Calculated properties

[DFT-r2SCAN] diamond cubic Si, Caᵢ, in its lowest form at each charge: relaxation volume of the defect with charge +2, electron chemical potential at the VBM = 24.6 Å³, relaxation volume for q = +2, E_F at the CBM = 19.0 Å³, slope of defect formation energy vs. (001) biaxial tensile strain, charge state +2, Fermi level at VBM = -188 meV/%, formation energy change per unit tensile strain under [110] uniaxial stress, q = +2, E_F at the valence band maximum = -88 meV/%
[DFT-r2SCAN] beta-Ga₂O₃ [#12], nearest-neighbor Li_{Ga}–Li_{Ga} pair, in its lowest form at each charge (remark: not checked against measurements): relaxation volume of the defect with charge -1, electron chemical potential at the VBM = 6.4 Å³, relaxation volume for q = -1, E_F at the CBM = -0.8 Å³
[DFT-PBEsol] bcc Ta, In_{Ta} (remark: this method missed its lab check): relaxation volume = 2.9 Å³, strain derivative of the formation energy under tensile biaxial strain in the (110) plane = -36 meV/%, slope of defect formation energy vs. axial tensile strain, uniaxial stress in the [100] direction = -10 meV/%
[RPBE] hcp Ru [#194], Nᵢ, in the lowest form on its migration path (remark: a rival form or path lies close; the same calculation in PBEsol missed its lab check): relaxation volume = 8.2 Å³